First-principles data

CdTe (space group F-43m, No. 216), under uniaxial compression along [110], all other stress components relaxed by PBEsol (remark: past the first instability in r2SCAN) => compressive Cauchy stress at a compressive strain of 22% 11.1 GPa, compressive Cauchy stress at a compressive strain of 24% 6.08 GPa
InAs (space group F-43m, No. 216), under uniaxial compression along [100], all other stress components relaxed by r2SCAN => compressive Cauchy stress at a compressive strain of 12% 4.30 GPa, compressive Cauchy stress at a compressive strain of 14% 4.69 GPa, compressive Cauchy stress at a compressive strain of 16% 5.03 GPa, compressive Cauchy stress at a compressive strain of 18% 5.31 GPa, compressive Cauchy stress at a compressive strain of 20% 5.53 GPa, compressive Cauchy stress at a compressive strain of 22% 5.67 GPa
TiAl (space group P4/mmm), L10 structure, in compression along [110], other stresses relaxed by RPBE => compressive Cauchy stress at a compressive strain of 0.8% 1.22 GPa, compressive Cauchy stress at a compressive strain of 2% 3.19 GPa, compressive Cauchy stress at a compressive strain of 4% 6.95 GPa, compressive Cauchy stress at a compressive strain of 6% 11.3 GPa, compressive Cauchy stress at a compressive strain of 8% 16.1 GPa, compressive Cauchy stress at a compressive strain of 10% 21.4 GPa
GeTe (space group R3m, No. 160), polar rhombohedral structure, in compression along [2-1-10], other stresses relaxed by RPBE => compressive Cauchy stress at a compressive strain of 0.8% 0.48 GPa, compressive Cauchy stress at a compressive strain of 2% 1.07 GPa, compressive Cauchy stress at a compressive strain of 4% 2.04 GPa, compressive Cauchy stress at a compressive strain of 6% 2.70 GPa, compressive Cauchy stress at a compressive strain of 6.5% 2.83 GPa, compressive Cauchy stress at a compressive strain of 7% 2.97 GPa